Pca2₁ HfO2 with 12.5% Ti on the cation sites, on a (001) polar-phase template at -2% epitaxial strain, in its own energetically favored orientation, one Hf28Ti4O64 quasirandom configuration | DFT-LDA (remark: not checked against measurements) | energy difference from the polar Pca2_1 film, E − E_film(Pca2_1) -21.8 meV per formula unit
vacancy-compensated Ba-doped Hf0.5Zr0.5O2 in the antipolar Pbca structure, 6.25% Ba on cation sites, 3.12% V_O on O sites, on a (001) polar-phase template at 0% epitaxial strain, in its own energetically favored orientation, one Hf15Zr15Ba2O62 quasirandom configuration | HSE06 on r2SCAN+rVV10 geometries (remark: not checked against measurements) | energy difference from the polar Pca2_1 film, E − E_film(Pca2_1) -21.2 meV per formula unit
ZrO2 in the tetragonal P42/nmc phase, lattice-matched to the polar phase's (011) plane under 0% biaxial strain, in its own preferred orientation by energy | r2SCAN+rVV10 (remark: this method missed its lab check) | energy difference from the polar Pca2_1 film, E − E_film(Pca2_1) 32.1 meV per formula unit
t-HfO2:Ba (P42/nmc) with 6.25% Ba on the cation sublattice and 3.12% charge-compensating V_O on the O sublattice, on a (111) polar-phase template at 0% epitaxial strain, in its own energetically favored orientation, one Hf30Ba2O62 quasirandom configuration | r2SCAN meta-GGA (remark: the same calculation in r2SCAN+rVV10 missed its lab check; the tetragonal cell is distorted, and is tetragonal only on average) | energy difference from the polar Pca2_1 film, E − E_film(Pca2_1) 7.5 meV per formula unit